We ran r2SCAN on an interstitial platinum atom in α-quartz SiO$_{2}$ (#154) (charge +2, atom: Si with 4 O at 1.57 to 1.70 Å, 2.7 Å from the defect) and found that its ground-state Bader charge of Si is 3.22 e and its Δq$_{Bader}$(Si) relative to the pristine bulk is -0.01 e.